Q: What does r²SCAN give for Ga₂MoTi₃ (space group P3̄m1)?
A: The mean linear thermal expansion at 300 K in the full quasi-harmonic approximation by r2SCAN is 8.6 10⁻⁶/K, the share of the positive part of the expansion at 300 K that modes with a negative Grüneisen parameter cancel, by r2SCAN is 0.00 %, the lowest thermal expansion in any direction at 300 K by r2SCAN is 7.8 10⁻⁶/K and the highest thermal expansion in any direction at 300 K by r2SCAN is 9.3 10⁻⁶/K.

Q: What does r²SCAN+rVV10 give for CuP₄S₃Br (space group P1̄)?
A: The net moment is 0.00 μB per atom.

Task: estimate the r²SCAN result for C15 W₂Hf(210) surface.
Answer: surface energy 3.42 J/m²

Q: What does r²SCAN give for Zr₂Ba₃O₇ (space group I4/mmm)?
A: The density is 6.08 g/cm³, the energy above competing phases is -1 meV/atom and the cohesive energy is 6.59 eV/atom.

Q: What does PBEsol+DMFT at 600 K with a fixed double counting give for tetragonal SnRhMn₂?
A: The magnetic ions' share of the states at the poorer edge of the gap by DMFT, taken as 0 if there is no gap or a wide band sets it is 0.00 % and the mean lasting moment of the Mn atoms by DMFT is 3.52 μB.

Q: What does r²SCAN give for InTi₂N MAX phase?
A: The net moment is 0.00 μB per atom.

Q: What does r²SCAN give for the (111) surface of Cu3AsTe4 (space group I-42m)?
A: The surface energy is 0.33 J/m².

Q: What does r²SCAN give for AlPt₅Sb (space group P4/mmm)?
A: The shear modulus is 70.9 GPa and the Young's modulus is 190 GPa.

Task: estimate the r²SCAN result for InGeS₃ (space group P3̄1m).
Answer: volume 23.7 Å³ per atom

Q: What does r²SCAN+U give for Ni₂CdTeO₆ (space group R3)?
A: The volume is 11.3 Å³ per atom.

Task: estimate the r²SCAN result for TiVH4 (space group R-3m).
Answer: density 4.18 g/cm³, energy above competing phases 19 meV/atom, cohesive energy 3.51 eV/atom and states at Fermi level 0.40 per eV per atom

Q: What does r²SCAN+U give for the (311) surface of Ni₂GeO₄ (nickel germanate) (space group Fd3̄m)?
A: The surface energy is 1.84 J/m².

Task: estimate the the RPA on formation and cohesion (on r²SCAN's orbitals) result for Ru₂CaGe₂ (space group I4/mmm).
Answer: formation energy by the RPA -0.48 eV per atom and cohesive energy by the RPA 4.97 eV per atom

Q: What does r²SCAN+rVV10 give for LuP₃O₉ (lutetium metaphosphate) (space group Cc)?
A: The bulk modulus is 40 GPa.

Q: What does r²SCAN+DMFT at 600 K with a fixed double counting, paramagnetic give for Ni₃Co₂Th (space group Cmmm)?
A: The paramagnet's gap by DMFT is 0.0 eV, the largest instantaneous local moment along one axis by DMFT is 1.48 μB and the paramagnet's largest lasting local moment along one axis by DMFT is 0.47 μB.

Q: What does r²SCAN+rVV10 give for CdHg₂Se₂S(100) surface (space group Cmc2₁)?
A: The ionization potential is 5.89 eV.

Q: What does derived from r²SCAN and from the RPA on formation and cohesion (on r²SCAN's orbitals) give for Li2HgGeSe4 (space group I-42m)?
A: The excess of the RPA's formation energy over the functional's is 0.001 eV per atom.

Q: What does r²SCAN give for ThAu2In (space group Fm-3m)?
A: The bulk modulus is 111 GPa.

Task: estimate the r²SCAN result for Ni₆FeTi (space group P4/mmm).
Answer: energy of formation -0.26 eV per atom

Q: What does r²SCAN+rVV10 give for Sn₂K₂O₃(310) surface (space group I2₁3) (remark: may be polar)?
A: The surface energy is 0.72 J/m².

Task: estimate the r²SCAN result for AlGa₂InO₆ (space group P1̄).
Answer: net moment 0.00 μB per atom

Q: What does r²SCAN give for Mg2TaN3 (space group Cmc21)?
A: The density is 5.70 g/cm³, the energy above competing phases is 53 meV/atom and the cohesive energy is 5.56 eV/atom.

Task: estimate the r²SCAN+rVV10 result for Na₂CsSb (space group Pmmn).
Answer: energy of formation -0.56 eV per atom

Task: estimate the diffusion Monte Carlo on cohesion (with LDA's fixed nodes) result for ZrSe2S (space group P21/m).
Answer: cohesive energy by diffusion Monte Carlo 4.87 eV per atom

Task: estimate the r²SCAN result for Ni4Pd (space group I4/mmm).
Answer: volume 11.5 Å³ per atom

Q: What does r²SCAN give for TiSc₂O₅ (space group Cmcm)?
A: The volume is 12.5 Å³ per atom.

Task: estimate the r²SCAN result for Ga₄Mn (space group Im3̄m).
Answer: volume 17.3 Å³ per atom

Q: What does r²SCAN give for Hg3In2Te6 (space group C2)?
A: The shear modulus is 13 GPa and the Young's modulus is 34 GPa.

Task: estimate the r²SCAN result for KNaO₂H₂ (space group P2₁/m).
Answer: calculated band gap 4.00 eV

Q: What does r²SCAN give for RhLi₃H₄ (space group Cmcm)?
A: The density is 2.90 g/cm³, the energy above competing phases is -15 meV/atom and the cohesive energy is 2.91 eV/atom.

Q: What does r²SCAN+rVV10 give for C₄N₄Te(112) surface (space group P2₁2₁2₁)?
A: The surface energy is 0.22 J/m².

Q: What does r²SCAN+rVV10 give for Y2SiS (space group I41/amd)?
A: The bulk modulus is 81 GPa.